Computed values

compound & symmetry & system & method & remark & result \\
\hline
Ba2Pd & Pnma & r2SCAN structure, axes b < a < c & r²SCAN + spin-orbit coupling + Boltzmann transport with a constant mean free path & the same calculation in r2SCAN missed its lab check; so anisotropic that a polycrystal's value can lie far from the mean & apparent carrier density 1/(e·abs(⟨R_H⟩)) at 295 K 1.06 ×10²² cm⁻³; Hall mobility μ_H at 295 K per nanometer of mean free path 1.72 cm²/Vs \\
amorphous 1:3:2 indium-gallium-zinc oxide & - & Zn atom (bonded to 4 O at 1.94 to 2.07 Å), defect-free quenched configuration #1 & HSE06 on r²SCAN geometries & such values missed their lab check; a learned potential made the glass & ⁶⁷Zn quadrupolar coupling constant C_Q 23.2 MHz \\
tetragonal HfO2 (P42/nmc) & - & film constrained in plane to the (111) net of the polar phase, biaxially strained by 0%, in its own energetically favored orientation & LDA & not checked against measurements & shortest cell edge in the pseudocubic setting 5.001 Å; b_pc (a_pc ≤ b_pc ≤ c_pc) 5.003 Å; max(a_pc, b_pc, c_pc) 5.115 Å \\
isolated neutral Kr–Rb atom pair & - & state: lowest found, ratio: interaction energy / unscreened nuclear repulsion energy & scalar-relativistic r²SCAN & not checked against measurements & screening function φ(3.5 Å) 1.22e-05; screening function φ(3.75 Å) 6.94e-06 \\